First-principles data

NH2⁻ formation from gaseous BH(NH2)2 by electron-induced ion-pair dissociation, leaving BH(NH2)⁺ / r2SCAN-D4//ωB97X-D3(BJ) (remark: not checked against measurements) / reaction threshold energy from thermochemistry at 0 K: 11.79 eV
amorphous Al2O3 surface with an OH density of 7.2 nm⁻², SiH4 adsorbed, supercell area of 1.11 nm² / transition-state theory on optB88-vdW//r2SCAN+rVV10 (remark: not checked against measurements; includes a surface proton's move; one patch of a glass that a learned potential made; the slab has a lower form) / Arrhenius E_a for molecular desorption at 250 °C: 0.35 eV / base-10 logarithm of the rate constant for desorption of the intact molecule in s⁻¹ at 150 °C: 10.5 / base-10 logarithm of the rate constant for desorption of the intact molecule in s⁻¹ at 250 °C: 11.3 / base-10 logarithm of the rate constant for desorption of the intact molecule in s⁻¹ at 350 °C: 11.8 / base-10 logarithm of the rate constant for desorption of the intact molecule in s⁻¹ at 450 °C: 12.2
substitutional aluminum on the indium site with additional hydrogen in the vicinity of the amorphous Al2O3/bixbyite In2O3(001) interface, site in bixbyite In2O3, depth 1.1 Å, origin at interface 1 / hybrid DFT (HSE06) (remark: one site in one model; not checked against measurements) / binding energy (positive if bound) relative to interstitial H 7.3 Å into the bixbyite In2O3 (Fermi level at the VBM of bixbyite In2O3): -0.52 eV / binding energy (positive if bound) relative to interstitial H 7.3 Å into the bixbyite In2O3 (Fermi level at mid-gap of bixbyite In2O3): 1.04 eV / binding energy (positive if bound) relative to interstitial H 7.3 Å into the bixbyite In2O3 (Fermi level at the CBM of bixbyite In2O3): 1.04 eV
surface formed when 10.2 F atoms per nm² are added to clean Si(100) with p(2×2) dimer buckling, recoil ejection of F from the surface, outermost F atom with 1 F-Si bond to the surface, recoil along the outward surface normal, 1.18 nm² cell, 0 K / r2SCAN molecular dynamics (remark: this method missed its lab check on differences between elements' cohesive energies) / minimum recoil energy for ejection: 6.73 eV / ratio of threshold recoil energy to frozen-atom removal energy: 1.17
Ir adatom on Mo(211) / transition-state theory on PBEsol with r2SCAN+rVV10's prefactor (remark: the same calculation in r2SCAN+rVV10 missed its lab check on barriers) / jump rate per path along the easiest diffusion direction at 25 °C: 170 s⁻¹ / jump rate per path along the easiest diffusion direction at 100 °C: 18000 s⁻¹ / jump rate per path along the easiest diffusion direction at 250 °C: 3.5e+06 s⁻¹ / jump rate per path along the easiest diffusion direction at 400 °C: 6.4e+07 s⁻¹
gaseous PhCOOH, name: benzoic acid / binary-encounter-Bethe (BEB) theory on Hartree-Fock orbitals with an ωB97M-V threshold / maximum total electron-impact ionization cross section: 16.1 Å²
Cu4Al (P213, cubic), relaxed using the r2SCAN functional / DFT-PBEsol / Fermi velocity averaged over the Fermi surface: 5.50 ×10⁵ m/s
antipolar orthorhombic (Pbca) HfO2 with Yb on 6.25% of the cation sites and compensating vacancies on 1.56% of the O sites, stress-free, one quasi-random Hf30Yb2O63 cell / r2SCAN+rVV10 / ECN of Yb: 6.4 / mean bond length of ytterbium atoms: 2.225 Å / ECN of Hf: 6.8 / mean bond length of hafnium atoms: 2.131 Å / ECN of O: 3.4 / mean bond length of oxygen atoms: 2.134 Å
gas-phase reaction SbMe2(NEtMe) → SbMe2 + NEtMe / CCSD(T)//PBE0-D3(BJ) (remark: not checked against measurements) / bond dissociation enthalpy, ΔH_298: 224.9 kJ/mol
conversion of the ring species cyclo[C(CH2CH3)CHCH(O)CHCH]* to cyclo[C(CHCH3)CHCH(O)CHCH]* with release of H* onto Ru(10-11) / rev-vdW-DF2 (remark: this method missed its lab check) / activation energy from the adsorbed reactant: 0.08 eV
elementary step SiC_ads → C_ads + Si_ads at the Al-terminated Al3Ti(110) surface / optB88-vdW//rev-vdW-DF2 (remark: not checked against measurements) / ΔE of reaction with adsorbates at infinite separation: 0.65 eV
cyclo[CCH2CCHCHCHCHCH] on the Si termination of PtSi(011) (axis setting b < a < c) / rev-vdW-DF2 (remark: this method missed its lab check) / formation energy ΔE_f with respect to gaseous CH4 and H2: 8.97 eV
gas-phase metathesis [Pt(acac)2] + Zn(C2H5)2 → [Pt(C2H5)(acac)] + Zn(C2H5)(acac), acac: acetylacetonate / ωB97M-V//ωB97X-D3(BJ) / quantum tunnelling correction factor at 100 °C from the Eckart model for the highest transition state: 1 / quantum tunnelling correction factor at 200 °C from the Eckart model for the highest transition state: 1 / quantum tunnelling correction factor at 300 °C from the Eckart model for the highest transition state: 1 / quantum tunnelling correction factor at 400 °C from the Eckart model for the highest transition state: 1
(01-12) face of α-AlF3 after addition of one AlF3 formula unit, reaction Al(TMEDA)* + 3 F* → AlF3(TMEDA)(g) (TMEDA = tetramethylethylenediamine) at the added Al atom (originally bonded to 5 F), cell area 1.92 nm² / r2SCAN+rVV10 (remark: not checked against measurements) / E_des(etch product): 3.98 eV
gas-phase dissociative electron attachment e⁻ + In(hfac) → In⁻ + hfac, hfac: hexafluoroacetylacetonato / r2SCAN-D4//ωB97X-D3(BJ) (remark: not checked against measurements; an atom's spin-orbit lowering may be too small) / reaction threshold energy from thermochemistry at 0 K: 3.82 eV
H-terminated Ge(100)-(2×1), one H per surface dimer atom, reaction Ge-H* + BCl3 → Ge-BCl2* + HCl, supercell area 1.28 nm², p_gas = 10 Pa / transition-state theory on optB88-vdW//r2SCAN+rVV10 (remark: r2SCAN+rVV10 missed its lab check on sticking probabilities; with estimated vibrations) / lg(r_net / s⁻¹) per site, competing pathways excluded, T = 150 °C: -11.5 / lg(r_net / s⁻¹) per site, competing pathways excluded, T = 250 °C: -9.2 / lg(r_net / s⁻¹) per site, competing pathways excluded, T = 350 °C: -7.6 / lg(r_net / s⁻¹) per site, competing pathways excluded, T = 450 °C: -6.5